DFT results

TiWS2Se2 (P-3m1) | r²SCAN+rVV10 | single-crystal elastic constant C33: 49.00 GPa | single-crystal elastic constant C44: 18.35 GPa | polycrystalline Poisson's ratio ν (Hill average): 0.199
Hf2AuNiCu2In2 (P-4m2) | PBEsol | single-crystal elastic constant C33: 175.3 GPa | single-crystal elastic constant C44: 84.38 GPa | polycrystalline Poisson's ratio ν (Hill average): 0.348 | longitudinal sound velocity vl (polycrystalline): 4.168 km/s | speed of sound (shear waves, polycrystal): 2.014 km/s | θD^el: 265.7 K